First-principles data

At the DFT (r2SCAN) level, Nb2Rh9Zn [P4/mmm] shows a volume of 14.2 Å3/atom. At the r2SCAN+rVV10 level, tetragonal K2CuAuI6 [I4/mmm] shows a K 3p PDOS per atom integrated over occupied states of 6.0, a mean energy of the filled potassium 3p states measured from the valence band edge of -13.85 eV, a Cu 3d PDOS per atom integrated over occupied states of 9.7, a mean energy of the filled copper 3d states measured from the valence band edge of -1.90 eV, an Au 5d PDOS per atom integrated over occupied states of 9.4 and a mean energy of the filled gold 5d states measured from the valence band edge of -4.17 eV. According to DFT (r2SCAN), rhombohedral ScAm3O6 [R-3] has a minimum Sc–O interatomic distance of 2.12 Å and a minimum Am–O interatomic distance of 2.32 Å. At the DFT (r2SCAN) level, tetragonal Ca2MnPd3As4 [P-4m2] shows an As 4p PDOS per atom integrated over occupied states of 3.9 and a DOS-weighted average of E − E_F over occupied As 4p states of -3.69 eV. At the r2SCAN+rVV10 level, orthorhombic SrEr2Se4 [Pnma] shows an effective mass of holes in the a direction of 0.34 mₑ, a m_h* (∥ c) of 1.2 mₑ and a b-axis hole mass m_h,b of 2.0 mₑ. At the r2SCAN+U+rVV10 level, RbCu2ThCl8 [P-1] shows a calculated band gap of 0.34 eV. At the DFT (r2SCAN) level, Ba2Zn4Al3Sn [P-4m2] shows an average Bader volume of Ba of 26.6 Å3, an average Bader volume of Zn of 22.9 Å3, an average Bader volume of Al of 19.4 Å3 and an average Bader volume of Sn of 28.9 Å3. According to r2SCAN+rVV10, monoclinic AgInSeS [Cc] has a density-of-states mass of conduction electrons of 0.10 mₑ, an effective conduction band density of states (300 K) of 8.5e+17 cm^-3, an energy separation to the next conduction band of 2.12 eV, an effective hole mass of 0.62 mₑ, a hole DOS effective mass of 0.72 mₑ and a N_V (300 K) of 1.5e+19 cm^-3.